Computed values

| Formula | System | Functional | Remark | Upper-limit log10 k (k in s⁻¹) at 300 °C with 100 Pa of N2 as bath gas |
|---|---|---|---|---|
| the gas-phase reaction Al(iPr-amd)(CH3)2 → Al(CH3)3 + CH3CH(CH3)NCNCH(CH3)CH3 | iPr-amd: N,N'-diisopropylacetamidinate | transition-state theory on r2SCAN-D4//PBE0-D3(BJ) with Lindemann falloff | the same calculation in ωB97M-V missed its lab check on main-group rates; the saddle lies below the separated products; a bond opens before this saddle, over an unknown barrier | -7.5 |
| gas-phase reaction CH3NC(CH3)NCO → CH3NC(CH3)N + CO | - | a collision-limit estimate on ωB97M-V//PBE0-D3(BJ) with Lindemann falloff | not checked against measurements; unsure, as CCSD(T) disagrees; a species has a lower, rearranged form; the products need a change of spin | -8.8 |
| gas-phase reaction Al(dmap)I2 → AlI2 + dmap | dmap: 1-dimethylamino-2-propoxide | a collision-limit estimate on r2SCAN-D4//PBE0-D3(BJ) with Lindemann falloff | not checked against measurements | -26.7 |
| gas-phase reaction HfF4 → HfF3 + F | - | a collision-limit estimate on PBE0-D3(BJ) with Lindemann falloff | not checked against measurements | -41.6 |
| gas-phase reaction Al(C2H5)2Cp → Al(C2H5)2 + Cp | - | a collision-limit estimate on CCSD(T)//PBE0-D3(BJ) with Lindemann falloff | not checked against measurements | -10.7 |
| gas-phase reaction Ru(dmbd)(CO)3 → Ru(dmbd)(CO)2 + CO | dmbd: 2,3-dimethylbutadiene | a collision-limit estimate on r2SCAN-D4//PBE0-D3(BJ) with Lindemann falloff | not checked against measurements | 1.7 |
| gas-phase reaction C2H2 → CHC + H | - | a collision-limit estimate on PBE0-D3(BJ) with Lindemann falloff | not checked against measurements | -36.9 |
| gas-phase reaction AlF → Al + F | - | a collision-limit estimate on PBE0-D3(BJ) with Lindemann falloff | not checked against measurements | -52.0 |
| gas-phase reaction ScBr3 → ScBr2 + Br | - | a collision-limit estimate on r2SCAN-D4//PBE0-D3(BJ) with Lindemann falloff | not checked against measurements | -25.6 |
| the gas-phase reaction CH3C(CH2)NH2 → CH2C(CH2)NH2 + H | - | a collision-limit estimate on CCSD(T)//PBE0-D3(BJ) with Lindemann falloff | not checked against measurements; the program warned about an electronic state | -18.7 |
| gas-phase reaction Sc(MeCp)3 → Sc(cyclo[C(CH2)CHCHCHCH])(MeCp) + MeCpH | MeCpH: 1-methylcyclopentadiene | transition-state theory on PBE0-D3(BJ) with Lindemann falloff | the same calculation in ωB97M-V missed its lab check on main-group rates; the saddle lies below the separated products; a bond opens before this saddle, over an unknown barrier | -2.8 |
| the gas-phase reaction CH3NCCH2 → CH2CN + CH3 | - | a collision-limit estimate on CCSD(T)//PBE0-D3(BJ) with Lindemann falloff | not checked against measurements | -3.4 |
| gas-phase reaction Al(hfac)(CH3)2 → Al(CH3)2 + hfac | hfac: hexafluoroacetylacetonate | a collision-limit estimate on ωB97M-V//PBE0-D3(BJ) with Lindemann falloff | not checked against measurements | -32.6 |
| the gas-phase reaction CH2NCCH → CHCNCH + H | - | a collision-limit estimate on ωB97M-V//PBE0-D3(BJ) with Lindemann falloff | not checked against measurements | -21.2 |
| gas-phase reaction Al(CH3CH(CH3)O)Cl2 → Al(CH3CHO)Cl2 + CH3 | - | a collision-limit estimate on r2SCAN-D4//PBE0-D3(BJ) with Lindemann falloff | not checked against measurements | -10.1 |
| gas-phase reaction Ir(hfac)(CO)2 → Ir(hfac)(CO) + CO | hfac: hexafluoroacetylacetonate | a collision-limit estimate on ωB97M-V//PBE0-D3(BJ) with Lindemann falloff | not checked against measurements | -6.6 |
| gas-phase reaction Cu(P(CH3)3)Cp → CuCp + P(CH3)3 | - | a collision-limit estimate on PBE0-D3(BJ) with Lindemann falloff | not checked against measurements | -1.5 |
| gas-phase reaction HMe-amd → CH3NC(CH3)NH + CH3 | HMe-amd: N,N'-dimethylacetamidine | a collision-limit estimate on ωB97M(2)//PBE0-D3(BJ) with Lindemann falloff | not checked against measurements | -12.1 |
| gas-phase reaction WOCl2 → WOCl + Cl | - | a collision-limit estimate on ωB97M(2)//PBE0-D3(BJ) with Lindemann falloff | not checked against measurements; a ground state's spin is unsure | -27.1 |
| gas-phase reaction tmeda → CH3N(CH3)CH2CH2 + N(CH3)2 | tmeda: tetramethylethylenediamine | a collision-limit estimate on r2SCAN-D4//PBE0-D3(BJ) with Lindemann falloff | not checked against measurements | -4.2 |
| gas-phase reaction Al(N(CH3)2)2(MeCp) → AlH(N(CH3)2)2 + cyclo[C(CH2)CHCHCHCH] | - | transition-state theory on PBE0-D3(BJ) with Lindemann falloff | the same calculation in ωB97M-V missed its lab check on main-group rates; a bond opens before this saddle, over an unknown barrier | -5.4 |
| gas-phase reaction MoOCl → MoO + Cl | - | a collision-limit estimate on r2SCAN-D4//PBE0-D3(BJ) with Lindemann falloff | not checked against measurements | -32.1 |
| gas-phase reaction AlH(N(CH3)2)2 → Al(N(CH3)2)2 + H | - | a collision-limit estimate on PBE0-D3(BJ) with Lindemann falloff | not checked against measurements | -14.7 |
| the gas-phase reaction SiClI3 → SiClI2 + I | - | a collision-limit estimate on PBE0-D3(BJ) with Lindemann falloff | not checked against measurements | -9.3 |